Calculated properties

1. α-cristobalite SiO2(101) surface with 4.9 single silanol groups per nm², C atom (in C7H12NOZr; bonded to 3 H and N; one of 2 alike) of the adsorbed product of the step O-Zr(C5H5)(NMe2)2* + H2O → O-Zr(C5H5)(NMe2)(OH)* + HNMe2 (earlier: ZrCp(NMe2)3 binds at O-H and loses NMe2 as HNMe2), 0.61 nm⁻² coverage: PBEsol ΔSCF on r²SCAN+rVV10 geometries (remark: not checked against measurements; the product may have lower forms) core-level C 1s binding-energy shift (relative to C bonded to 3 H and N in gaseous ZrCp(NMe2)3) 0.17 eV